{"compound": "bare W(110) surface", "system": "ordered monolayer of the carboxylic acid C7H6O2 (R-COOH → RCOO* + ½ H2, R = phenyl)", "method": "r2SCAN+rVV10 on rev-vdW-DF2 geometries", "remark": "not checked against measurements; a small difference, which magnifies errors", "reaction energy per added molecule (on going from 4.04 to 4.72 per nm², negative if favourable) [eV]": -3.0}
{"compound": "amorphous Al2O3 with 7.2 OH per nm²", "system": "inhibitor layer of benzenethiol (bound by PhSH + OH* → C6H5S* + H2O), 1.11 nm² cell", "method": "rev-vdW-DF2//r2SCAN+rVV10", "remark": "r2SCAN+rVV10 missed its lab check on layers' densities and losses; one patch of a glass that a learned potential made; the slab has a lower form", "reaction energy per added molecule (from 0 to 0.9 per nm²) [eV]": -0.18, "reaction energy per added molecule (from 0.9 to 1.8 per nm²) [eV]": -0.05}
{"compound": "adsorbate-free monoclinic HfO₂(1̄11) surface", "system": "ordered monolayer of the phosphonic acid C10H6F17O3P (R-PO(OH)2 → RPO3H* + H*, R = 1H,1H,2H,2H-perfluorodecyl, H* on a surface anion)", "method": "optB88-vdW on rev-vdW-DF2 geometries", "remark": "not checked against measurements; a small difference, which magnifies errors; at one density or more, protons moved, so the layer isn't quite the equation's product", "reaction energy per added molecule (on going from 2.29 to 3.44 per nm², negative if favourable) [eV]": -3.3}
{"compound": "clean Cu(111) surface", "system": "inhibitor layer of ethanethiol (bound by EtSH → C2H5S* + ½ H2), supercell area of 1.48 nm²", "method": "optB88-vdW//r2SCAN+rVV10", "remark": "r2SCAN+rVV10 missed its lab check on layers' densities and losses", "reaction energy per added molecule (from 4 to 4.7 per nm²) [eV]": -1.18, "reaction energy per added molecule (from 4.7 to 5.4 per nm²) [eV]": -0.97, "reaction energy per added molecule (from 5.4 to 6.1 per nm²) [eV]": -1.28, "reaction energy per added molecule (from 6.1 to 6.7 per nm²) [eV]": 0.64}
{"compound": "clean Mo(110) surface", "system": "inhibitor layer of aniline (bound by aniline → C6H6N* + ½ H2), supercell area of 1.54 nm²", "method": "RPBE//r2SCAN+rVV10", "remark": "r2SCAN+rVV10 missed its lab check on layers' densities and losses", "reaction energy per added molecule (from 0 to 0.7 per nm²) [eV]": -1.16, "reaction energy per added molecule (from 0.7 to 1.3 per nm²) [eV]": -0.64, "reaction energy per added molecule (from 1.3 to 2 per nm²) [eV]": -0.69, "reaction energy per added molecule (from 2 to 2.6 per nm²) [eV]": -0.08, "reaction energy per added molecule (from 2.6 to 3.3 per nm²) [eV]": 0.73}
{"compound": "clean Ru(0001) surface", "system": "inhibitor layer of 1-hexyne (bound by BuCCH → C6H9* + ½ H2), supercell area of 1.57 nm²", "method": "rev-vdW-DF2//r2SCAN+rVV10", "remark": "r2SCAN+rVV10 missed its lab check on layers' densities and losses", "reaction energy per added molecule (from 4.4 to 5.1 per nm²) [eV]": -1.65, "reaction energy per added molecule (from 5.1 to 5.7 per nm²) [eV]": -1.95, "reaction energy per added molecule (from 5.7 to 6.3 per nm²) [eV]": -1.54, "reaction energy per added molecule (from 6.3 to 7 per nm²) [eV]": 1.76}
{"compound": "amorphous SiO2 with 4.1 OH per nm²", "system": "inhibitor layer of hexamethyldisilazane (bound by SiMe3(NHSiMe3) + H* → SiC3H9* + SiC3H11N), 1.45 nm² cell", "method": "optB88-vdW//r2SCAN+rVV10", "remark": "r2SCAN+rVV10 missed its lab check on layers' densities and losses; one patch of a glass that a learned potential made; the slab has a lower form", "reaction energy per added molecule (from 0 to 0.7 per nm²) [eV]": -0.94, "reaction energy per added molecule (from 0.7 to 1.4 per nm²) [eV]": -1.00, "reaction energy per added molecule (from 1.4 to 2.1 per nm²) [eV]": -0.69, "reaction energy per added molecule (from 2.1 to 2.8 per nm²) [eV]": -0.61, "reaction energy per added molecule (from 2.8 to 3.4 per nm²) [eV]": -0.33}
{"compound": "amorphous Si₃N₄ film surface with NH₂ and NH site densities of 4.3 and 4.3 nm⁻², respectively", "system": "inhibitor layer of benzotriazole (bound by benzotriazole + NH2* → C6H4N3* + NH3), supercell area of 1.16 nm²", "method": "rev-vdW-DF2//r2SCAN+rVV10", "remark": "r2SCAN+rVV10 missed its lab check on layers' densities and losses; one patch of a glass that a learned potential made; the slab has a lower form", "reaction energy per added molecule (from 0 to 0.9 per nm²) [eV]": -0.49, "reaction energy per added molecule (from 0.9 to 1.7 per nm²) [eV]": -0.41, "reaction energy per added molecule (from 1.7 to 2.6 per nm²) [eV]": -0.21, "reaction energy per added molecule (from 2.6 to 3.4 per nm²) [eV]": -0.01, "reaction energy per added molecule (from 3.4 to 4.3 per nm²) [eV]": 0.51}
{"compound": "bare TiN(100)", "system": "inhibitor layer of bis(dimethylamino)dimethylsilane (bound by SiMe2(NMe2)2 → SiC4H12N* + C2H6N*), 1.78 nm² cell", "method": "RPBE//r2SCAN+rVV10", "remark": "r2SCAN+rVV10 missed its lab check on layers' densities and losses", "reaction energy per added molecule (from 0 to 0.6 per nm²) [eV]": 1.01, "reaction energy per added molecule (from 0.6 to 1.1 per nm²) [eV]": 1.01, "reaction energy per added molecule (from 1.1 to 1.7 per nm²) [eV]": 4.79}